With BEEF-vdW, we obtain for TiRe3Pd10Cu2 [Pmmm] a density of states within about 0.4 eV of the Fermi energy of 1.027 states/eV per atom, a DOS spin polarization near E_F of 2.44 % and a maximum atom-resolved spin moment of 2.278 Bohr magnetons.
Calculations on Hf2Ti3Al2C3 [R3m] with r2SCAN+SOC yield a density of states within about 0.4 eV of the Fermi energy of 0.308 states/eV per atom.
With HSE, we obtain for a neutral O vacancy (next to 2 Ti) in Sr3NbTi2O9 [P-3m1] (30-atom cell) a density of states within about 0.4 eV of the Fermi energy of 0.206 states/eV per atom.
With r2SCAN+SOC, we obtain for Cd substituting for Sn in WNi9Sn2 [P4/mmm] (1 in 8) a density of states within about 0.4 eV of the Fermi energy of 0.703 states/eV per atom.
Calculations on a Sb-for-Ge substitution (Sb_Ge) in ordered LaCuGe0.5Sn0.5 [P-6m2] (site fraction 1/4) with HSE yield a density of states within about 0.4 eV of the Fermi energy of 0.391 states/eV per atom.
With GGA-PBEsol, we obtain for a Si-for-Ga substitution (Si_Ga) (site 2 of 3) in HfRh4Ga3 [P4/mmm] (site fraction 1/12) a density of states within about 0.4 eV of the Fermi energy of 0.376 states/eV per atom.
With AM05, we obtain for a neutral vacancy on the Al sublattice (V_Al) (site 1 of 2) in ordered CoGa0.25Al0.75 [Pmmm] (32-atom supercell) a density of states within about 0.4 eV of the Fermi energy of 0.456 states/eV per atom.
Calculations on a neutral vacancy on the Zr sublattice (V_Zr) in CrTi2ZrN4 [I4/mmm] (32-atom supercell) with MGGAC yield a density of states within about 0.4 eV of the Fermi energy of 0.374 states/eV per atom, a DOS spin polarization near E_F of 8.64 % and a maximum atom-resolved spin moment of 2.702 Bohr magnetons.
Calculations on a Li-for-Al substitution (Li_Al) in Co2AlSi2 [P-3m1] (Li doping level: 16.7%) with TM yield a density of states within about 0.4 eV of the Fermi energy of 0.431 states/eV per atom.
With LAK, we obtain for Ta4AlC3 [P63/mmc] a density of states within about 0.4 eV of the Fermi energy of 0.302 states/eV per atom.
Calculations on Ta3Nb2Au [Cmmm] with MS-PBEl yield a density of states within about 0.4 eV of the Fermi energy of 0.853 states/eV per atom.
With HSE12s, we obtain for Ag7AuAl2Sb [Cm] a density of states within about 0.4 eV of the Fermi energy of 0.251 states/eV per atom.